Task: estimate the r2SCAN+rVV10 result for one N2 molecule in hydrogenated amorphous silicon carbonitride (SiCN:H) with 39% H (modelled as Si36N22C28H54) (at one cell's lowest site, centred 2.75 Å from the nearest atom of the undisturbed glass, closest contact N to H 2.67 Å, at rest) (remark: the glass is a bond-switching model).
Answer: Bader charge of the molecule -0.01 e, bond length in the molecule 1.113 Å, largest displacement of an atom of the glass 0.05 Å and strain energy of the glass 0.00 eV

Q: What does r2SCAN+rVV10 give for one H2O molecule in non-crystalline Si₄O₅N₂ (most stable site in a single supercell, center 2.82 Å from the nearest unperturbed host atom, shortest guest–host distance d(H–O) = 2.04 Å, static) (remark: a learned potential made the glass; for the intact gas, which may also react with the glass)?
A: The Bader charge of the molecule is -0.01 e, the longest bond length in the molecule is 0.972 Å, the largest displacement of an atom of the glass is 0.06 Å and the strain energy of the glass is 0.03 eV.